DFT results

* CuI(110), reaction Cu* + I* + 2 PMe3(g) → Cu vacancy + CuI(PMe3)2(g) at a top Cu atom (originally bonded to 3 I), 1.52 nm² cell: rev-vdW-DF2//r2SCAN+rVV10 (remark: not checked against measurements; includes a rearrangement of the surface; the vacancy's form may be peculiar to r2SCAN+rVV10) overall energy of reaction per atom etched 0.08 eV